- hexagonal Gd2O3 (space group P-3m1): LDA (VWN) magnetic moment 2.80 μ_B/atom
- monoclinic HZO (space group No. 11): mBJ calculated Eg^dir 5.321 eV
- monoclinic B6N5P (space group No. 8), +0.8% (001) biaxial strain: rev-vdW-DF2 longest B–neighbour distance in the first coordination sphere 1.491 Å, (001) out-of-plane strain -1.426 %
- cubic molybdenum trisulfide (space group No. 221): DFT (PBEsol) DOS at the Fermi level 0.703 states/eV per atom, mean Fermi velocity ⟨vF⟩ 5.529 10⁵ m/s
- triclinic GeSSe (space group No. 1): r2SCAN meta-GGA (remark: doubtful: it includes the strain energy of another functional's geometry) relative energy vs. I212121 ordering 0.860 meV atom⁻¹
- rhombohedral PbHgSSe (space group No. 160), with the lattice vectors of CdHgSSe: PW91 (remark: doubtful: a control may not isolate what it is meant to, or may not be quite as described) calculated E_gap 0.52 eV
- TaNi3GeSi3 (space group Pm): DFT-LDA calculated E_gap 0.00 eV
- hexagonal cadmium telluride (space group No. 186): DFT (PBEsol) formation energy -0.38 eV atom⁻¹ [expt.: CdTe (cubic, F-43m): formation enthalpy = -100.8 kJ/mol (298 K)]